The reaction AlHMe2 → AlC2H6* + H* (AlHMe2 = hydridodimethylaluminium) at a full inhibitor layer of (dimethylamino)trimethylsilane (bound by SiMe3(NMe2) + H* → SiC3H9* + C2H7N; 2.8 per nm²) on amorphous SiO2 surface with an OH density of 4.1 nm⁻² (A = 1.45 nm², P = 10 Pa) was studied in transition-state theory on optB88-vdW//r2SCAN+rVV10 (remark: not checked against measurements; one patch of a glass that a learned potential made; the slab has a lower form; with estimated vibrations), where its Arrhenius parameter Ea for the rate constant from the adsorbed state at 250 °C equals 0.82 eV, its log10(k/s⁻¹) from the adsorbed state at 250 °C equals 5.0, its log10 of the reverse rate constant in s⁻¹ at 250 °C equals -9.0 and its log10 of the reaction probability per surface collision at 250 °C equals -7.4.
The reaction [C6H6N]* + Si2Cl6 → Cl* + [C6H6N]Si(SiCl3)Cl2 at a full inhibitor layer of aniline (bound by aniline → C6H6N* + ½ H2; 5.4 per nm²) on Cu (111), bare (A = 1.48 nm², P = 10 Pa) was studied in transition-state theory on rev-vdW-DF2//r2SCAN+rVV10 (remark: not checked against measurements; a higher saddle may lie on the way; a surface atom is drawn up, over an unknown barrier; an inhibitor lifts off the surface, over an unknown barrier; an unconfirmed saddle; with estimated vibrations), where its Arrhenius parameter Ea for the rate constant from the adsorbed state at 400 °C equals 1.55 eV, its log10(k/s⁻¹) from the adsorbed state at 400 °C equals 1.5, its log10 of the reverse rate constant in s⁻¹ at 400 °C equals 1.5 and its log10 of the reaction probability per surface collision at 400 °C equals -14.0.
Within transition-state theory on optB88-vdW//r2SCAN+rVV10, the reaction Ru(C6H6)* + H2 → RuH(C6H6·H)* on hydroxylated monoclinic ZrO2(-111), with 4.5 bridging OH per nm², carrying the product of Ru(C6H6)(chd) → Ru(C6H6)* + chd (A = 1.33 nm², P = 10 Pa) (remark: not checked against measurements; a lower path may exist; with estimated vibrations) is found to have an Arrhenius parameter Ea for the rate constant from the adsorbed state at 250 °C of 0.47 eV, a log10(k/s⁻¹) from the adsorbed state at 250 °C of 7.4 and a log10 of the forward turnover frequency in s⁻¹ at 250 °C, neglecting the reverse reaction of -0.8.
The reaction [C2H5S]* + Ru(tmm)(CO)3 → [C2H5S]Ru(tmm)(CO)2* + CO (Ru(tmm)(CO)3 = tricarbonyl(trimethylenemethane)ruthenium) at a full inhibitor layer of diethyl disulfide (bound by Et2S2 → 2 C2H5S*; 2.8 per nm²) on TiN (100), bare (A = 1.78 nm², P = 10 Pa) was studied in transition-state theory on r2SCAN+rVV10 (remark: not checked against measurements; a higher saddle may lie on the way; from a constrained structure, not a true saddle; its electronic state is in doubt; with estimated vibrations), where its Arrhenius parameter Ea for the rate constant from the adsorbed state at 250 °C equals 2.42 eV, its log10 of the attempt frequency for reaction from the adsorbed state in s⁻¹ at 250 °C equals 11.3 and its log10(k/s⁻¹) from the adsorbed state at 250 °C equals -12.0.
Within transition-state theory on rev-vdW-DF2//r2SCAN+rVV10, the reaction Ru(tmm)(CO)3 → Ru(tmm)(CO)2* + CO (Ru(tmm)(CO)3 = tricarbonyl(trimethylenemethane)ruthenium) at a full inhibitor layer of aniline (bound by aniline → aniline*; 0.9 per nm²) on amorphous Al2O3 surface with 7.2 F atoms per nm² (A = 1.11 nm², P = 10 Pa) (remark: not checked against measurements; an unconfirmed saddle; one patch of a glass that a learned potential made; the slab has a lower form; with estimated vibrations) is found to have an Arrhenius parameter Ea for the rate constant from the adsorbed state at 250 °C of 1.77 eV, a log10(k/s⁻¹) from the adsorbed state at 250 °C of -4.3, a log10 of the reverse rate constant in s⁻¹ at 250 °C of 10.4 and a log10 of the reaction probability per surface collision at 250 °C of -17.6.
Within transition-state theory on r2SCAN+rVV10, the reaction N-H* + Hf(NMe2)4 → N-Hf(NMe2)3* + HNMe2 (Hf(NMe2)4 = tetrakis(dimethylamido)hafnium) at a full inhibitor layer of benzoic acid (bound by PhCOOH + NH2* → C7H5O2* + NH3; 4.3 per nm²) on a-Si3N4 with 4.3 NH2/nm² and 4.3 NH/nm² (A = 1.16 nm², P = 10 Pa) (remark: not checked against measurements; from a constrained structure, not a true saddle; its edge-sharing tetrahedra may be unusually reactive; one patch of a glass that a learned potential made; the slab has a lower form; with estimated vibrations) is found to have an Arrhenius parameter Ea for the rate constant from the adsorbed state at 250 °C of 7.92 eV, a log10 of the attempt frequency for reaction from the adsorbed state in s⁻¹ at 250 °C of 8.6, a log10(k/s⁻¹) from the adsorbed state at 250 °C of -67.7 and a log10 of the reaction probability per surface collision at 250 °C of -80.6.
The reaction Ru(tmm)(CO)3 → C7H5O3Ru* + H* (by C-H scission; Ru(tmm)(CO)3 = tricarbonyl(trimethylenemethane)ruthenium) on bare NiAl(110) (0.92 nm² cell, gas at 10 Pa) was studied in transition-state theory on optB88-vdW//r2SCAN+rVV10 (remark: r2SCAN+rVV10 missed its lab check on sticking probabilities; a higher saddle may lie on the way; the adsorbed molecule has a nearly broken bond; with estimated vibrations), where its Arrhenius parameter Ea for the rate constant from the adsorbed state at 250 °C equals 0.74 eV and its log10(k/s⁻¹) from the adsorbed state at 250 °C equals 6.2.
The reaction O-H* + ZnEt2 → O-ZnEt* + C2H6 (ZnEt2 = diethylzinc) on amorphous HfO2 surface with an OH density of 6.7 nm⁻² (A = 1.19 nm², P = 10 Pa) was studied in transition-state theory on ωB97M-V//r2SCAN+rVV10 (remark: r2SCAN+rVV10 missed its lab check on sticking probabilities; one patch of a glass that a learned potential made), where its Arrhenius parameter Ea for the rate constant from the adsorbed state at 250 °C equals 0.73 eV, its log10(k/s⁻¹) from the adsorbed state at 250 °C equals 5.0, its log10 of the reverse rate constant in s⁻¹ at 250 °C equals -5.1 and its log10 of the reaction probability per surface collision at 250 °C equals -2.6.
Within transition-state theory on optB88-vdW//r2SCAN+rVV10, the reaction imidazole → C3H3N2* + H* (by C-H scission) on Ru (0001), bare (A = 1.01 nm², P = 10 Pa) (remark: r2SCAN+rVV10 missed its lab check on sticking probabilities; a lower path may exist) is found to have an Arrhenius parameter Ea for the rate constant from the adsorbed state at 250 °C of 0.31 eV, a log10(k/s⁻¹) from the adsorbed state at 250 °C of 10.9, a log10 of the reverse rate constant in s⁻¹ at 250 °C of 6.2 and a log10 of the reaction probability per surface collision at 250 °C of 0.0.
The reaction O-H* + HfCl4 → O-HfCl3* + HCl at a full inhibitor layer of 3-hexyne (bound by hexyne + H* → C6H11*; 2.8 per nm²), less one molecule per cell, on wurtzite CoO(0001) with 5.7 bridging OH per nm² (a model of native cobalt oxide) (A = 1.40 nm², P = 10 Pa) was studied in transition-state theory on r2SCAN+rVV10 (remark: not checked against measurements; from a constrained structure, not a true saddle; the products lie above the transition state; with estimated vibrations), where its Arrhenius parameter Ea for the rate constant from the adsorbed state at 250 °C equals 1.09 eV, its log10 of the attempt frequency for reaction from the adsorbed state in s⁻¹ at 250 °C equals 13.1, its log10(k/s⁻¹) from the adsorbed state at 250 °C equals 2.6 and its log10 of the reaction probability per surface collision at 250 °C equals 0.0.
Within transition-state theory on ωB97M-V//r2SCAN+rVV10, the reaction O-[C3H9Si]* + Hf(NMe2)4 → O-Hf(NMe2)3* + [C3H9Si]NMe2 (Hf(NMe2)4 = tetrakis(dimethylamido)hafnium) at a full inhibitor layer of (dimethylamino)trimethylsilane (bound by SiMe3(NMe2) + H* → SiC3H9* + C2H7N; 3.4 per nm²) on OH/H-terminated Si(100)-(2×1) (one of each per dimer, all OH on the same side of the dimer row) (A = 1.18 nm², P = 10 Pa) (remark: not checked against measurements; from a constrained structure, not a true saddle; with estimated vibrations) is found to have an Arrhenius parameter Ea for the rate constant from the adsorbed state at 250 °C of 4.00 eV, a log10(k/s⁻¹) from the adsorbed state at 250 °C of -28.6 and a log10 of the reaction probability per surface collision at 250 °C of -42.4.
Within transition-state theory on r2SCAN+rVV10, the reaction MoO2Cl2 → MoO2Cl* + Cl* at a full inhibitor layer of (dimethylamino)trimethylsilane (bound by SiMe3(NMe2) → SiC5H14N* + ½ H2; 2.0 per nm²) on bare W2N(001) with the tetragonal β-Mo2N structure (A = 1.46 nm², P = 10 Pa) (remark: not checked against measurements; from a constrained structure, not a true saddle; its electronic state is in doubt; the slab has a lower form; with estimated vibrations) is found to have an Arrhenius parameter Ea for the rate constant from the adsorbed state at 400 °C of 1.30 eV, a log10 of the attempt frequency for reaction from the adsorbed state in s⁻¹ at 400 °C of 13.2, a log10(k/s⁻¹) from the adsorbed state at 400 °C of 3.5, a log10 of the reverse rate constant in s⁻¹ at 400 °C of 4.5 and a log10 of the forward turnover frequency in s⁻¹ at 400 °C, neglecting the reverse reaction of 3.4.
The reaction Mo(MeCp)(CO)(NO)* + H2 → MoH(MeCp)(CO)(NO)* + H* (with that H on an atom that held the fragment, with further changes of bonds) on amorphous MoO3 with 4.1 OH per nm² (a model of molybdenum's native oxide), carrying the product of Mo(MeCp)(CO)2(NO) → Mo(MeCp)(CO)(NO)* + CO (1.46 nm² cell, gas at 10 Pa) was studied in transition-state theory on rev-vdW-DF2//r2SCAN+rVV10 (remark: not checked against measurements; a spin crossing wasn't calculated; one patch of a glass that a learned potential made; the precursor's own reaction is doubtful), where its Arrhenius parameter Ea for the rate constant from the adsorbed state at 250 °C equals 1.00 eV, its log10(k/s⁻¹) from the adsorbed state at 250 °C equals 1.4 and its log10 of the forward turnover frequency in s⁻¹ at 250 °C, neglecting the reverse reaction equals -6.7.
Within transition-state theory on optB88-vdW//r2SCAN+rVV10, the reaction MoOCl4 → MoOCl3* + Cl* at a full inhibitor layer of butanethiol (bound by BuSH → C4H9S* + ½ H2; 6.1 per nm²), less one molecule per cell, on W (110), bare (A = 1.48 nm², P = 10 Pa) (remark: not checked against measurements; from a constrained structure, not a true saddle; other bonds change too; the inhibitors move aside, over an unknown barrier; the reference layer relaxed to a lower form; with estimated vibrations) is found to have an Arrhenius parameter Ea for the rate constant from the adsorbed state at 400 °C of 0.30 eV, a log10(k/s⁻¹) from the adsorbed state at 400 °C of 11.0, a log10 of the reverse rate constant in s⁻¹ at 400 °C of 9.0 and a log10 of the forward turnover frequency in s⁻¹ at 400 °C, neglecting the reverse reaction of 4.1.
The reaction MoCl5 → MoCl4* + Cl* at a full inhibitor layer of (dimethylamino)dimethyl(octyl)silane (bound by SiMe2(nOct)(NMe2) → SiC12H28N* + ½ H2; 2.6 per nm²) on Mo (110), bare (A = 1.54 nm², P = 10 Pa) was studied in transition-state theory on optB88-vdW//r2SCAN+rVV10 (remark: not checked against measurements; each molecule is taken to wait as the bound ion; from a constrained structure, not a true saddle; the adsorbed precursor is ionized, so this holds only at about one per cell; with estimated vibrations), where its Arrhenius parameter Ea for the rate constant from the adsorbed state at 400 °C equals 1.68 eV, its log10(k/s⁻¹) from the adsorbed state at 400 °C equals -0.6 and its log10 of the forward turnover frequency in s⁻¹ at 400 °C, neglecting the reverse reaction equals -0.6.
Within transition-state theory on HSE06-D3(BJ)//r2SCAN+rVV10, the reaction O-H* + MoF6 → O-MoF5* + HF on hydroxylated rutile SnO2(110), with 4.7 terminal OH and 4.7 bridging OH per nm² (1.29 nm² cell, gas at 10 Pa) (remark: r2SCAN+rVV10 missed its lab check on sticking probabilities; a lower path may exist; a proton moves first, over the path's highest saddle; includes a surface proton's move; other bonds change too; sensitive to the slab's thickness) is found to have an Arrhenius parameter Ea for the rate constant from the adsorbed state at 250 °C of 0.21 eV and a log10(k/s⁻¹) from the adsorbed state at 250 °C of 11.5.
The reaction C6H11O* + H2O → C6H12O + OH* at a full inhibitor layer of 3-hexyne (bound by hexyne + H* → C6H11*; 2.7 per nm²) on native oxide of tungsten, modeled as amorphous WO3 with 4.1 OH per nm² (A = 1.46 nm², P = 10 Pa) was studied in transition-state theory on r2SCAN+rVV10 (remark: this method missed its lab check on layers' densities and losses; one patch of a glass that a learned potential made), where its Arrhenius parameter Ea for the rate constant from the adsorbed state at 250 °C equals 1.49 eV, its log10 of the attempt frequency for reaction from the adsorbed state in s⁻¹ at 250 °C equals 11.1, its log10(k/s⁻¹) from the adsorbed state at 250 °C equals -3.2, its log10 of the reverse rate constant in s⁻¹ at 250 °C equals 2.2 and its log10 of the reaction probability per surface collision at 250 °C equals -15.3.
The reaction HfCl4 → HfCl3* + Cl* at a full inhibitor layer of aniline (bound by aniline → C6H6N* + H*; 3.6 per nm²) on bare Si-Co-Si-terminated CoSi2(111) surface (A = 1.10 nm², P = 10 Pa) was studied in transition-state theory on r2SCAN+rVV10 (remark: not checked against measurements; from a constrained structure, not a true saddle; the top may be a constrained point on the way into the layer; with estimated vibrations), where its Arrhenius parameter Ea for the rate constant from the adsorbed state at 250 °C equals 1.24 eV, its log10 of the attempt frequency for reaction from the adsorbed state in s⁻¹ at 250 °C equals 13.1, its log10(k/s⁻¹) from the adsorbed state at 250 °C equals 1.2, its log10 of the reverse rate constant in s⁻¹ at 250 °C equals 6.1 and its log10 of the forward turnover frequency in s⁻¹ at 250 °C, neglecting the reverse reaction equals -6.0.